compound	space group	case	functional	remark	result
α-cristobalite SiO2(101) slab with single (Q3) silanols at a coverage of 4.9 nm⁻²	-	surface O atom (bonded to Si, and to Ru of the adsorbate; accepting an H bond from O; 0.5 Å below the adsorbate-free surface's top heavy atom) beside the adsorbed product of the step O-Ru(EtCp)* + O3 → O-Ru(EtCpO3)* (earlier: Ru(EtCp)(dmpd) binds at O-H and loses dmpd as Hdmpd; dmpd = 2,4-dimethylpentadienyl), coverage 0.61 × 10¹⁴ cm⁻²	r2SCAN+rVV10	the product may have lower forms	r(O-Si) 1.60 Å; oxygen–ruthenium bond distance to the adsorbate 2.03 Å; accepted H-bond length (H···acceptor, O donor) 2.09 Å
Cl substituting for Si at the coincidence interface of tetragonal MoSi2(110) with O-terminated α-quartz SiO2(0001)	-	one impurity atom per 1.59 nm², near-coincidence match of 9:7 surface cells, in-plane rotation 19°, misfit accommodated by straining SiO2 4.4% and 4%	r2SCAN	not checked against measurements; an idealized interface, with no sites tried inside the SiO2; the partner has distorted; the fracture surfaces are metastable; the conductor would break within itself first; the bare oxygen-rich face may have a lower form	energy to move a solute from a substitutional site in bulk MoSi2 to the MoSi2 fracture surface (negative if bound) -6.40 eV
clean MgO(100)	-	Hf atom (in a molecule with no bond to the surface; bonded to 3 N and 5 C) of intact adsorbed HfCp(NMe2)3, coverage 0.71 × 10¹⁴ cm⁻²	r2SCAN ΔSCF on r2SCAN+rVV10 geometries	not checked against measurements; less sure for a transition metal in a compound	Hf 4f7/2 core-level shift relative to Hf bonded to 3 N and 5 C in gas-phase HfCp(NMe2)3 0.44 eV; initial-state part of the Hf 4f7/2 shift (relative to Hf bonded to 3 N and 5 C in gaseous HfCp(NMe2)3) 1.24 eV; final-state (screening) part of the Hf 4f7/2 shift (relative to Hf bonded to 3 N and 5 C in gaseous HfCp(NMe2)3) -0.80 eV
P at a subsurface interstitial site of FM Ni(100)	-	1.8 × 10¹⁴ P atoms/cm², most stable position in the 2.15–4.3 Å depth range	r2SCAN+rVV10 on rescaled rev-vdW-DF2 geometries	the same calculation in rev-vdW-DF2 missed its lab check on pure metals	solution energy of phosphorus with respect to gaseous PH3 less 3/2 H2 (exothermic negative) 1.49 eV; relative energy vs. surface P 3.97 eV
Ge(100) (2×1) surface with two H per dimer, one on each dimer atom	-	reaction Ge-H* + Si2Cl6 → Ge-Si(SiCl3)Cl2* + HCl (ligand exchange on a hydrogen-ended surface; SiCl3 = trichlorosilyl), 1.28 nm² surface cell	ωB97M-V//r2SCAN+rVV10	not checked against measurements	activation barrier relative to the adsorbed state 1.93 eV; ETS − E(separated reactants) 1.26 eV; activation energy of the reverse reaction starting from the adsorbed products 1.32 eV; overall barrier height, largest energy difference between any state and a later, higher one, counting desorption 1.93 eV
α-SnO	P4/nmm, #129	magnesium interstitial	DD-RSH-CAM	an unsure finite-size correction; a lower state may be missing; a less sure level; a charge may not be stable; the host's gap may be too wide; this method missed its lab check	(2+/+) level relative to the valence band maximum 0.28 eV; (+/0) level relative to the valence band maximum 0.42 eV
H adatom on Al/Rh-terminated RhAl(110) at an initial Cl coverage of 6.9 nm⁻²	-	surface cell area 1.01 nm²	rev-vdW-DF2	this method missed its lab check on clean surfaces	formation energy referenced to gas-phase H2 -0.31 eV; coverage-induced change in adsorption energy from the clean surface (positive if weaker) 0.19 eV
h-BN	-	complex formed by a nitrogen-on-boron antisite defect and boron-site aluminum, at the measured lattice, charge +2, atom: B with 3 N at 1.41 to 1.51 Å, 2.5 Å from the defect	HSE06 ΔSCF on r2SCAN geometries	such values missed their lab check, which had only other elements	B 1s XPS chemical shift relative to the defect-free host 2.58 eV